r2SCAN gives Mg4Zr3 (space group R-3m, No. 166) a bulk modulus K of 57 GPa. r2SCAN gives Zn2SnSiN4 (space group Pmn21, No. 31) a bulk modulus K of 181 GPa.